First-principles data

## glassy InGaZnO$_4$, In atom (bonded to 5 O; to 6 O without the defect; 3.78 Å from the defect) at interstitial H (charge -1; as a hydroxyl; nearest metals Zn at 2.4 Å, Ga at 2.5 Å, Ga at 2.5 Å, In at 2.7 Å and Zn at 3.2 Å)
DFT (r2SCAN) results
remark: not checked against measurements; a learned potential made the glass; metals trap two of the electrons, and in HSE06 such forms are almost never as stable as charge +1; includes a lasting rearrangement of the glass; without the cell's charged background, about 0.2 eV higher per unit of positive charge; with the core hole its sign may differ
In 1s binding energy shift without final-state effects, relative to the In average in the defect-free film: 0.04 eV
initial-state In 1s core-level shift (CLS) from the same atom's binding energy in the pristine structure: 0.10 eV